r2SCAN + T-matrix and Boltzmann transport run on GaSb, gallium vacancies, charge -3, no free-carrier scattering (remark: this method missed its lab check on dopants that give free carriers; the defect's scattering is probably a little low; a lower structure may have been missed; this charge state may not be the stable one) finished: defect density required to reduce the lattice thermal conductivity by 10% at 300 K = 3.1e+18 cm^-3, defect density required to reduce the lattice thermal conductivity by 50% at 300 K = 4.1e+19 cm^-3
r2SCAN run on amorphous Ga-Zn oxide (Ga:Zn = 5:1), Ga atom (neighbours O at 1.87, 1.89 and 1.94 Å; H at 1.54 Å; nearest metal Ga at 3.04 Å; 1.54 Å from the defect) at an O vacancy with one H 2.0 Å away (charge -1; as H on metal; the missing O was bonded to 3 Ga; the metals nearest to the vacant site are Ga at 1.2 Å, Ga at 1.5 Å, Ga at 2.9 Å, Ga at 3.3 Å and Ga at 3.5 Å) (remark: such values missed their lab check; a learned potential made the glass; metals trap two of the electrons; includes a lasting rearrangement of the glass) finished: NQCC C_Q for Ga-71 = -31.7 MHz, quadrupole asymmetry parameter η = 0.28